PBEsol predicts that Al2 Sc1 Si1 in #119 has a compression modulus of 97 GPa.
r2SCAN gives Ba2 H7 Re1 in #8 an effective mass of electrons of 0.88 mₑ.
rMS-RPBEl predicts that Ge1 Pb1 Te4 in #97 (remark: doubtful: the cell and its end members may not have kept one structure) has a mixing energy relative to PbTe₂ and GeTe₂ in the I4/mcm structure of 38.80 meV/atom.
r2SCAN+rVV10 predicts that Cd2Nb2S7 in C2/m (remark: doubtful) has a m_h* (harmonic average over directions) of 0.536 mₑ.
HSE06 predicts that B1 In1 Sb2 in #115 (+1% uniaxial strain along [100]) has a strain energy of 0.755 meV/atom and a σ (uniaxial, tension positive) of 0.941 GPa.
PET-OMat-S (machine-learned potential) gives Ca2 Ge2 Rh1 Ru1 in #115 an enthalpy of formation of -0.65 eV per atom.
LDA gives Ag1 Au1 Sn8 in #21 an average volume per atom of 24.6 Å^3/atom.
optB88-vdW predicts that Al1 Cu1 Ni1 Zr1 in #187 has a DOS within ~0.2 eV of E_F of 0.660 states/eV per atom.